Computed values

Task: estimate the HISS result for V_O near the a-HfO2/a-InGa3Zn2O8 interface (z = 4.0 Å into a-InGa3Zn2O8 (z = 0 at interface 2), bonding neighbors: 1 Ga, 3 In) (remark: one site in one model; one charge is only metastable; the glass itself may hold the carrier; the defect moves or rebonds away from this site; includes a wider rearrangement of the stack; not converged with the cell's size; a lower structure may be missing; the same calculation in HSE06 missed its lab check).
Answer: (+2/+1) charge transition level above the a-InGa3Zn2O8 VBM 3.87 eV

Q: What does hybrid DFT (HSE06) give for a Ga vacancy with added 2 H near the interface of amorphous Al2O3 on amorphous InGa3Zn2O8 (2.2 Å into the amorphous InGa3Zn2O8 from interface 1) (remark: one site in one model; the glass itself may hold the carrier; includes a wider rearrangement of the stack; this method missed its lab check)?
A: The (+3/+2) charge transition level above the a-InGa3Zn2O8 VBM is 0.77 eV.